DFT results

| Compound | Case | Functional | Remark | Result |
|---|---|---|---|---|
| InGaZnO₄ in the amorphous phase | O atom (bonded to 1 Ga and 3 Zn; 3.80 Å from the defect) at interstitial H (charge -1; as a hydroxyl; nearest metals Zn at 2.2 Å, Zn at 2.4 Å, In at 2.8 Å, Ga at 2.9 Å and Zn at 3.1 Å) | DFT-r2SCAN | not checked against measurements; a learned potential made the glass; metals trap two of the electrons, and in HSE06 such forms are almost never as stable as charge +1; includes a lasting rearrangement of the glass; without the cell's charged background, about 0.2 eV higher per unit of positive charge; with the core hole its sign may differ | O 1s binding energy shift in the initial-state approximation, relative to the O mean in the pristine film 0.21 eV; ΔEB(O 1s, initial state) with respect to the same site in the defect-free cell 0.04 eV |
| gaseous Ga(OiPr) | name: isopropoxogallium | binary-encounter-Bethe (BEB) theory on Hartree-Fock orbitals with an ωB97M-V threshold | not checked against measurements | total ionisation cross section σ_ion for 70 eV electrons 12.4 Å²; total ionisation cross section σ_ion for 100 eV electrons 12.2 Å²; total ionisation cross section σ_ion for 200 eV electrons 9.97 Å²; total ionisation cross section σ_ion for 500 eV electrons 6.10 Å²; total ionisation cross section σ_ion for 1000 eV electrons 3.80 Å² |